According to DFT (PBEsol), the neutral Si vacancy (V_Si) in SrAlSiN₃ (P2₁) (48-atom cell, from the pure elements) has a defect formation energy of 11.07 eV. According to hybrid DFT (HSE06), a neutral native Sc interstitial (Scᵢ) in Sc₃O (P6₃/mcm) (24-atom cell, O-rich) (remark: doubtful: it includes the strain energy of another functional's geometry) has a defect formation energy of 5.22 eV. According to hybrid DFT (HSE06), the neutral Se vacancy (V_Se) (next to 1 Be and 3 Zn) in Be₂CdZn₂Se₅ (R3m) (40-atom cell, from the pure elements) (remark: doubtful: it includes the strain energy of another functional's geometry) has a defect formation energy of 3.96 eV. At the hybrid DFT (HSE06) level, the neutral C vacancy (V_C) (site 2 of 3) in HfZrCN (P3m1) (36-atom cell, from the pure elements) (remark: doubtful: it includes the strain energy of another functional's geometry) shows a defect formation energy of 1.97 eV. At the MACE-MPA-0+D3(BJ) (machine-learned potential) level, the neutral Cl vacancy (V_Cl) in RbScF₂Cl₂ (P4/mmm) (24-atom cell, from the pure elements) shows a defect formation energy of 3.90 eV. According to PET-OMAD-S (machine-learned potential), a neutral Nb vacancy in LaNbSi3 (P63/mmc) (30-atom cell, from the pure elements) has a defect formation energy of 2.43 eV. According to SCAN+rVV10, a neutral F interstitial in PdTl2F5 (P4/mmm) (32-atom cell, from the pure elements) (remark: doubtful: it includes the strain energy of another functional's geometry) has a defect formation energy of -2.21 eV. According to hybrid DFT (HSE06), the neutral Ga vacancy (V_Ga) (site 1 of 4) in Y₂ScGa₉ (P4/mmm) (24-atom cell, from the pure elements) (remark: doubtful: it includes the strain energy of another functional's geometry) has a defect formation energy of 0.97 eV. At the PET-OMat-S (machine-learned potential) level, neutral N in an interstitial position (Nᵢ) in ordered Mg₀.₅Zn₀.₅Sc (P4mm) (32-atom cell, from the pure elements) shows a defect formation energy of -3.17 eV. At the hybrid DFT (HSE06) level, neutral Ti on the Hf site (Ti_Hf) in HfWTi₃C₅ (R3m) (40-atom cell, from the pure elements) (remark: doubtful: it includes the strain energy of another functional's geometry) shows a defect formation energy of -0.03 eV. At the DFT-LDA level, neutral Al on the Ga site (Al_Ga) (site 2 of 4) in Ga₄Al₄P₇As (P1) (32-atom cell, from the pure elements) (remark: doubtful: it includes the strain energy of another functional's geometry) shows a defect formation energy of -0.44 eV. According to DFT (r2SCAN), the neutral Al vacancy (V_Al) (site 1 of 6) in Ir₃RhAl₆ (P3m1) (30-atom cell, from the pure elements) has a defect formation energy of 3.42 eV. At the DFT (r2SCAN) level, a neutral Ti vacancy (site 1 of 3) in Ti3MoSi4 (Pm) (32-atom cell, from the pure elements) shows a defect formation energy of 2.64 eV. According to DFT (r2SCAN), the neutral O vacancy (V_O) in Ba₂YAuO₆ (Fm-3m) (40-atom cell, from the pure elements) has a defect formation energy of 1.74 eV. At the PET-OMat-S (machine-learned potential) level, a neutral native Se interstitial (Seᵢ) in RbAg₃Se₂ (P-3m1) (36-atom cell, from the pure elements) shows a defect formation energy of 0.90 eV. At the hybrid DFT (HSE06) level, the neutral O vacancy (V_O) (2-fold site) in K₂WO₃S (C2/m) (28-atom cell, from the pure elements) shows a defect formation energy of 4.94 eV.